compound & space group & system & theory & result & measured \\
\hline
chalcopyrite CdSnAs2 & I-42d & - & DFT (r2SCAN) & lattice constant a 6.144 Å; lattice constant c 12.03 Å; density 5.574 g/cm³; mean distance to the nearest neighbour 2.634 Å & a = 6.092 Å (chalcopyrite, X-ray diffraction), density 5.72 g/cm³ (chalcopyrite) \\
NaLa$_{2}$TaO$_{6}$ & R3 & - & DFT (r2SCAN) & lattice constant a 5.850 Å; lattice constant c 14.22 Å; density 6.828 g/cm³; mean distance to the nearest neighbour 2.095 Å; mean distance from O to its nearest neighbour 1.993 Å & - \\
hexagonal WSi$_{2}$ & P6$_{2}$22 & - & DFT (r2SCAN) & lattice constant a 4.579 Å; lattice constant c 6.610 Å; density 9.960 g/cm³; mean distance to the nearest neighbour 2.563 Å; mean distance from Si to its 10 nearest neighbours 2.613 Å & a = 4.614, c = 6.414 Å (CrSi2 type, hexagonal, 300 K), density 10.12 g/cm³ (CrSi2 type (C40), X-ray density) \\
WZnAl2 & I-4m2 & at 10 GPa & DFT (r2SCAN) & lattice constant a 3.637 Å; lattice constant c 8.294 Å; density 9.178 g/cm³; mean distance to the nearest neighbour 2.572 Å; shortest distance from Zn to its first shell of neighbours 2.572 Å; longest distance from Zn to its first shell of neighbours 2.758 Å & - \\
Li3Ti3Ir3SnSi2 & Imm2 & +2.25% biaxial strain in the (100) plane & hybrid DFT (HSE06) & lattice constant a 4.203 Å; lattice constant b 13.09 Å; lattice constant c 6.203 Å; density 8.916 g/cm³; mean distance to the nearest neighbour 2.563 Å; shortest distance from Si to its first shell of neighbours 2.577 Å & - \\
Sc$_{2}$InAl$_{2}$N$_{5}$ & C2/m & - & DFT (r2SCAN) & lattice constant a 10.15 Å; lattice constant b 3.107 Å; lattice constant c 7.624 Å; density 5.223 g/cm³; mean distance to the nearest neighbour 2.094 Å; β of the conventional cell 119.6 ° & - \\
In4Ga2P3Sb3 & Pmm2 & - & DFT (r2SCAN) & lattice constant a 4.299 Å; lattice constant b 4.300 Å; lattice constant c 18.28 Å; density 5.195 g/cm³; mean distance to the nearest neighbour 2.600 Å & - \\
ScAlN$_{2}$ & P4mm & - & hybrid DFT (HSE06) & lattice constant a 3.060 Å; lattice constant c 12.71 Å; density 4.185 g/cm³; mean distance to the nearest neighbour 2.045 Å & - \\